First-principles data

Crystal & Space group & Case & Functional & Result \\
\hline
trigonal Ca-Mg-Bi compound CaMg$_{2}$Bi$_{2}$ & P$\bar{3}$m1, #164 & - & PET-OMAD-S (machine-learned potential) & enthalpy of formation -0.58 eV atom⁻¹ \\
orthorhombic SbBN$_{2}$ & Amm2, #38 & - & r²SCAN+rVV10 & calculated min. direct gap 1.904 eV \\
monoclinic GaAlB$_{2}$N$_{4}$ & Cm, #8 & +2.4% biaxial strain in the (001) plane & PBEsol & calculated energy gap 3.85 eV \\
tetragonal Cu$_{8}$O$_{3}$S & P$\bar{4}$2m, #111 & - & r²SCAN & calculated energy gap 0.95 eV \\
tetragonal Mn-Co-Ni compound MnCoNi$_{6}$ & P4/mmm, #123 & +4.5% biaxial strain in the (001) plane & PBE & average volume per atom 11.6 Å3/atom \\
hexagonal nickel silicide (Ni$_{7}$Si$_{4}$) & P$\bar{6}$m2, #187 & +0.5% biaxial strain in the (0001) plane & WC & N(E) within ~0.4 eV of E$_{F}$ 0.485 states/eV per atom \\
orthorhombic tantalum niobium carbide (Ta$_{2}$NbC$_{3}$) & Immm, #71 & - & r²SCAN & enthalpy of formation -0.73 eV atom⁻¹ \\
monoclinic Ag-Ni-Sn compound Ag$_{2}$NiSn & Pm, #6 & - & PBE & N(E) within ~0.2 eV of E$_{F}$ 0.406 states/eV per atom \\